DFT results

platinum diselenide, isolated sheet, in-plane uniaxial ε = -1.2%, ⊥ shortest lattice translation / DFT-PBE / ionization potential: 5.63 eV
tetragonal BaSnO₂ (space group P4mm, No. 99), constrained to the PbSnO₂ lattice / rVV10 / mean distance to the nearest neighbour: 2.275 Å / mean distance from the Ba site to its 4 nearest neighbours: 2.547 Å
hexagonal potassium bismuthide (space group P6₃/mmc, No. 194) / DFT-PBEsol / shear modulus (Hill average): 5.94 GPa / Young's modulus (Hill average): 15.24 GPa / elastic constant C11: 21.66 GPa / elastic constant C12: 10.88 GPa / elastic constant C13: 3.44 GPa / elastic constant C33: 26.42 GPa
tetragonal RbLaSi₂O₆ (space group P4/mmm, No. 123) / DFT-PBE / electron effective mass: 0.32 m_e
trigonal ordered Ge₀.₂₅Si₀.₇₅C (space group P3m1, No. 156), -1.5% biaxial (0001) strain at constant perpendicular cell length / DFT-PBEsol / mean distance to the nearest neighbour: 1.879 Å / shortest distance from Ge to its first shell of neighbours: 1.910 Å / longest distance from Ge to its first shell of neighbours: 1.979 Å
Se3Cl2 (space group P21/c), +2.4% uniaxial strain along [100] / PBEsol+D3(BJ) / calculated band gap: 1.54 eV
Al6N5P (space group Cm), -3% biaxial strain in the (001) plane, other dimensions held / DFT (r2SCAN) / electron effective mass: 0.30 m_e
Sn2TaNb3Ge4Sb2 (space group I4mm), on the lattice of Bi2TaNb3Ge4Sb2 / DFT-PBEsol / mean distance to the nearest neighbour: 2.766 Å / mean distance from the Sn site to its 17 nearest neighbours: 3.369 Å
Ag2V2O3Se3 (space group R3), at 4 GPa / DFT (r2SCAN) / magnetic moment: 0.23 μB/atom
chromium antimony trisulfide, isolated sheet, biaxial strain ε_∥ = +1.2% / WC / magnetic moment: 0.60 μB/atom
monoclinic ordered Bi₂Se₀.₅Te₂.₅ (space group Cm, No. 8), pressurized to 4 GPa / r²SCAN+D4 / density of states within about 0.2 eV of the Fermi level: 0.035 states/eV per atom
Pb2Si3C4Ge (space group P3m1) / LAK (remark: doubtful: it includes the strain energy of another functional's geometry) / formation energy: 0.40 eV/atom